Calculated properties

formula  symmetry  theory  incompressibility [GPa]  experiment
GaP  R-3m  r²SCAN  82  GaP (zincblende, F-43m): bulk modulus = 88.7 GPa
PbGe₁₅  #156  GFN1-xTB (tight binding)  65  -
Sn₅Ge₃  #215  MACE-MPA-0 (machine-learned potential)  41  -
Si3C2Ge  I-4m2  LDA  158  -